Computed values

a-InZnO (In:Zn = 1:1), Zn atom (bonded to 4 O; 3.73 Å from the defect) at an O vacancy holding two H (charge +2; as one H on metal and a hydroxyl; the missing O was bonded to 3 In and 1 Zn; nearest metals Zn at 1.9 Å, In at 2.2 Å, In at 2.2 Å, In at 2.7 Å and Zn at 3.3 Å) by LAK on r2SCAN geometries (remark: such values missed their lab check; a learned potential made the glass; the structure isn't a minimum in HSE06) => ⁶⁷Zn C_Q 20.9 MHz
a-InZnO (In:Zn = 1:3), Zn atom (bonded to 4 O; 3.25 Å from the defect) at an O vacancy (charge 0; the missing O was bonded to 1 In and 3 Zn; nearest metals Zn at 1.6 Å, Zn at 1.8 Å, In at 1.9 Å, Zn at 3.1 Å and Zn at 3.2 Å) by LAK on r2SCAN geometries (remark: such values missed their lab check; a learned potential made the glass; it may ionize in a larger cell) => ⁶⁷Zn C_Q 15.8 MHz
a-InGaZnO4 model prepared by cooling at 270 K/ps, Zn atom (bonded to 4 O at 1.94 to 2.04 Å), pristine, quenched model 5 by HSE06 on r2SCAN geometries (remark: such values missed their lab check; a learned potential made the glass) => ⁶⁷Zn C_Q 26.8 MHz
amorphous multicomponent oxide with In, Ga and Zn cations in a mole ratio of 1:1:4, Zn atom (bonded to 4 O and 1 H; to 5 O without the defect; 2.21 Å from the defect) at an O vacancy holding two H (charge 0; as two H on metals; the missing O was bonded to 2 Ga and 1 Zn; nearest metals Zn at 1.9 Å, Ga at 1.9 Å, Ga at 2.1 Å, Ga at 3.0 Å and Ga at 3.1 Å) by HSE06 on r2SCAN geometries (remark: such values missed their lab check; a learned potential made the glass; includes a lasting rearrangement of the glass) => ⁶⁷Zn C_Q 20.0 MHz
a-GaZnO (Ga:Zn = 1:5), Zn atom (bonded to 4 O; 3.97 Å from the defect) at an O vacancy holding one H (charge +1; as H on metal; the missing O was bonded to 4 Zn; nearest metals Zn at 1.7 Å, Zn at 2.1 Å, Zn at 2.7 Å, Zn at 2.7 Å and Ga at 3.2 Å) by LAK on r2SCAN geometries (remark: such values missed their lab check; a learned potential made the glass) => ⁶⁷Zn C_Q -28.2 MHz
amorphous multicomponent oxide with In, Ga and Zn cations in a mole ratio of 1:3:6, Zn atom (bonded to 3 O; to 4 O without the defect; 2.33 Å from the defect) at an O vacancy holding one H (charge +1; as H on metal; the missing O was bonded to 1 Ga and 3 Zn; nearest metals Zn at 1.8 Å, Zn at 1.9 Å, Zn at 2.3 Å, Ga at 2.8 Å and Zn at 3.3 Å) by HSE06 on r2SCAN geometries (remark: such values missed their lab check; a learned potential made the glass) => ⁶⁷Zn C_Q 47.8 MHz
amorphous In-Ga-Zn oxide (In:Ga:Zn = 1:3:2), Zn atom (bonded to 5 O; 3.85 Å from the defect) at an O vacancy holding one H (charge +1; as H on metal; the missing O was bonded to 1 In and 2 Ga; nearest metals Ga at 1.8 Å, In at 2.1 Å, Ga at 2.8 Å, Ga at 3.2 Å and Ga at 3.2 Å) by HSE06 on r2SCAN geometries (remark: such values missed their lab check; a learned potential made the glass) => ⁶⁷Zn C_Q 15.9 MHz
a-InZnO (In:Zn = 5:1), Zn atom (bonded to 5 O; 3.78 Å from the defect) at interstitial H (charge +1; as a hydroxyl; nearest metals In at 2.4 Å, Zn at 2.5 Å, In at 2.6 Å, Zn at 2.9 Å and In at 3.2 Å) by HSE06 on r2SCAN geometries (remark: such values missed their lab check; a learned potential made the glass) => ⁶⁷Zn C_Q -18.3 MHz
amorphous In-Ga-Zn oxide (In:Ga:Zn = 2:1:2), Zn atom (bonded to 4 O; 3.82 Å from the defect) at an O vacancy (charge +2; the missing O was bonded to 1 In and 3 Zn; nearest metals Zn at 1.8 Å, Zn at 2.7 Å, In at 3.1 Å, Zn at 3.5 Å and Ga at 3.6 Å) by LAK on r2SCAN geometries (remark: such values missed their lab check; a learned potential made the glass; includes a lasting rearrangement of the glass) => ⁶⁷Zn C_Q 19.9 MHz
amorphous multicomponent oxide with In, Ga and Zn cations in a mole ratio of 5:1:6, Zn atom (neighbours O at 1.97, 1.98 and 2.00 Å; H at 1.66 Å; nearest metal Zn at 2.99 Å; 1.66 Å from the defect) at interstitial H (charge -1; as H on metal; nearest metals Zn at 1.7 Å, Zn at 1.7 Å, Ga at 2.8 Å, Zn at 3.0 Å and In at 3.1 Å) by LAK on r2SCAN geometries (remark: such values missed their lab check; a learned potential made the glass; usually not the lowest form at this charge) => ⁶⁷Zn C_Q 19.0 MHz, quadrupolar asymmetry parameter η_Q 0.61
a-InZnO (In:Zn = 2:1), Zn atom (bonded to 4 O; 3.37 Å from the defect) at an O vacancy (charge 0; the missing O was bonded to 3 In; nearest metals In at 1.4 Å, In at 2.1 Å, In at 2.4 Å, In at 3.3 Å and In at 3.3 Å) by r2SCAN (remark: such values missed their lab check; a learned potential made the glass) => ⁶⁷Zn C_Q 9.7 MHz, quadrupolar asymmetry parameter η_Q 0.45
amorphous multicomponent oxide with In, Ga and Zn cations in a mole ratio of 1:1:2, Zn atom (bonded to 4 O; 3.17 Å from the defect) at interstitial H (charge -1; as H on metal; nearest metals Ga at 1.6 Å, Zn at 1.9 Å, Zn at 2.3 Å, In at 3.0 Å and Zn at 3.2 Å) by LAK on r2SCAN geometries (remark: such values missed their lab check; a learned potential made the glass; usually not the lowest form at this charge; includes a lasting rearrangement of the glass) => ⁶⁷Zn C_Q 22.0 MHz
amorphous multicomponent oxide with In, Ga and Zn cations in a mole ratio of 2:1:1, Zn atom (bonded to 4 O; 3.78 Å from the defect) at an O vacancy holding one H (charge -1; as H on metal; the missing O was bonded to 2 In and 2 Zn; nearest metals Zn at 1.5 Å, In at 2.1 Å, In at 2.2 Å, Zn at 2.4 Å and In at 3.4 Å) by LAK on r2SCAN geometries (remark: such values missed their lab check; a learned potential made the glass; it may ionize in a larger cell; metals trap two of the electrons, and in HSE06 such forms are almost never as stable as charge +1) => ⁶⁷Zn C_Q -13.8 MHz
a-GaZnO (Ga:Zn = 2:1), Zn atom (bonded to 4 O; 2.73 Å from the defect) at interstitial H (charge -1; as a hydroxyl; nearest metals Zn at 2.6 Å, Zn at 2.6 Å, Zn at 2.6 Å, Zn at 2.7 Å and Zn at 2.7 Å) by HSE06 on r2SCAN geometries (remark: such values missed their lab check; a learned potential made the glass; metals trap two of the electrons, and in HSE06 such forms are almost never as stable as charge +1; includes a lasting rearrangement of the glass) => ⁶⁷Zn C_Q 30.7 MHz
amorphous multicomponent oxide with In, Ga and Zn cations in a mole ratio of 2:2:1, Zn atom (bonded to 4 O; 2.50 Å from the defect) at interstitial H (charge -1; as a hydroxyl; nearest metals Ga at 2.3 Å, In at 2.4 Å, In at 2.4 Å, Zn at 2.5 Å and Ga at 2.5 Å) by r2SCAN (remark: such values missed their lab check; a learned potential made the glass; it may ionize in a larger cell; metals trap two of the electrons, and in HSE06 such forms are almost never as stable as charge +1) => ⁶⁷Zn C_Q 30.7 MHz, quadrupolar asymmetry parameter η_Q 0.82
amorphous multicomponent oxide with In, Ga and Zn cations in a mole ratio of 4:2:3, Zn atom (bonded to 4 O at 1.91 to 2.08 Å), pristine, quenched model 4 by r2SCAN (remark: such values missed their lab check; a learned potential made the glass) => ⁶⁷Zn C_Q -19.7 MHz, quadrupolar asymmetry parameter η_Q 0.29
amorphous multicomponent oxide with In, Ga and Zn cations in a mole ratio of 3:1:2, Zn atom (bonded to 4 O at 1.95 to 2.10 Å), pristine, quenched model 3 by r2SCAN with semicore states (remark: such values missed their lab check; a learned potential made the glass) => ⁶⁷Zn C_Q 29.0 MHz
amorphous In-Ga-Zn oxide (In:Ga:Zn = 4:1:1), Zn atom (bonded to 5 O at 2.02 to 2.22 Å) (the lower in coupling of 2 such), defect-free, quenched sample 4 by r2SCAN (remark: such values missed their lab check; a learned potential made the glass) => ⁶⁷Zn C_Q -7.5 MHz, quadrupolar asymmetry parameter η_Q 0.23